{"compound": "TiBr2* -> TiBr* + Br* on γ-TiAl(110) with Al termination", "method": "rev-vdW-DF2", "Ti-Br distance in the transition state (breaking bond) [Å]": 4.21, "magnitude of the transition state's imaginary frequency (rigid slab) [cm-1]": 23, "net Bader charge on the adsorbate in the transition state [e]": -0.69, "zero-point correction to the forward barrier [eV]": -0.01}